TiAlO3 (R3c)
functional: LDA
net magnetization: 0.20 Bohr magnetons per atom